Calculated properties

Crystal	System	Functional	Shortest bond from adsorbate C to surface Ir [Å]
DEZ adsorbed on the clean Ir(111) surface	coverage 0.98 per nm², reacted: split into ZnC2H5 (on Ir) and C2H5 (on Ir), 1 Zn-C bond opened	rev-vdW-DF2	2.14